- Ta-Nb-Al compound Ta6NbAl in #200: DFT (r2SCAN) density of states at the Fermi energy 0.76 per eV per atom
- Sc5Mg5Ag2 in C2/m: DFT (r2SCAN) density of states at the Fermi energy 0.88 per eV per atom
- Sc6C2Bi3 in #139: DFT (r2SCAN) density of states at the Fermi energy 0.37 per eV per atom
- Ba2Ni9B6 (barium nickel boride) in #167: DFT (r2SCAN) density of states at the Fermi energy 0.37 per eV per atom
- Y-Sc-In compound YSc5In3 in #193: DFT (r2SCAN) density of states at the Fermi energy 0.89 per eV per atom
- ZrZnGe in P4/nmm: DFT (r2SCAN) density of states at the Fermi energy 0.32 per eV per atom
- Mn3Fe3Si2 (manganese iron silicide) in #160: DFT (r2SCAN) density of states at the Fermi energy 0.50 per eV per atom
- CaIrSi3 (calcium iridium silicide) in #107: DFT (r2SCAN) density of states at the Fermi energy 0.37 per eV per atom